When Ni7Cu2 (P-31m) is calculated with EAM (force field), the bulk modulus B is 178 GPa.